Calculated properties

According to HSE06, Mg on Hf's site next to Ta on Hf's site in monoclinic HfO2 (P21/c) (charge 0, spin 1/2, about C1 symmetry, nucleus: O with 3 Hf at 2.04 to 2.18 Å, 2.73 Å from the atom with the most spin) (remark: this charge is never the stable one) has an isotropic ¹⁷O hyperfine coupling a of -9.62 MHz, an axial ¹⁷O hyperfine coupling b (A∥ = a + 2b) of -7.64 MHz, a quadrupole coupling eQVzz/h of ¹⁷O of 1.30 MHz, a field-gradient asymmetry η of 0.86, a net spin on the atom (in its Voronoi cell) of 0.042 electrons and a net s spin on the atom (in its PAW sphere) of 0.002 electrons.
At the PBEsol on HSE06 geometries level, Tc on Zr's site in monoclinic ZrO2 (P21/c) (charge -3, spin 1, about C1 symmetry, nucleus: O with 3 Zr at 2.06 to 2.14 Å, 3.06 Å from the atom with the most spin) (remark: this charge is never the stable one; the ground state is unsure) shows an isotropic ¹⁷O hyperfine coupling a of -2.28 MHz, an axial ¹⁷O hyperfine coupling b (A∥ = a + 2b) of -0.62 MHz, a quadrupole coupling eQVzz/h of ¹⁷O of 0.95 MHz and a net spin on the atom (in its Voronoi cell) of 0.012 electrons.
According to HSE06, rhodium at the aluminum position in corundum (aluminum(III) oxide) (charge -3, spin 1/2, about C1 symmetry, nucleus: O with 4 Al at 1.85 to 2.00 Å, 2.97 Å from the atom with the most spin) (remark: this charge is never the stable one) has an isotropic ¹⁷O hyperfine coupling a of -16.4 MHz, an axial ¹⁷O hyperfine coupling b (A∥ = a + 2b) of -2.48 MHz, a quadrupole coupling eQVzz/h of ¹⁷O of 2.23 MHz, a field-gradient asymmetry η of 0.19, a net spin on the atom (in its Voronoi cell) of 0.024 electrons and a net s spin on the atom (in its PAW sphere) of 0.002 electrons.
At the DD-PBE0 on HSE06 geometries level, cobalt at the titanium position in anatase titanium(IV) oxide (I4_1/amd) (charge 0, spin 1/2, about C2v symmetry, nucleus: O with 1 Co at 1.77 Å and 2 Ti at 2.00 Å, 1.77 Å from the atom with the most spin) (remark: a lower, rearranged state exists) shows an isotropic ¹⁷O hyperfine coupling a of -11.2 MHz, an axial ¹⁷O hyperfine coupling b (A∥ = a + 2b) of -31.1 MHz, a quadrupole coupling eQVzz/h of ¹⁷O of -3.90 MHz and a net spin on the atom (in its Voronoi cell) of 0.165 electrons.